DFT results

VASP (LDA) predicts that 20 nm As-doped Si (4×10²⁰ cm⁻³) on In-doped Si (1×10¹⁸ cm⁻³) after annealing at 1150 °C for 0.6 s with 3 times the interstitial concentration has a drive-in of 11.4 nm, a sheet rho of 262 Ω/sq, a dopant profile abruptness at the junction of 1.30 nm/decade and an electrically active impurity concentration at the surface of 19.5 10¹⁹ cm⁻³.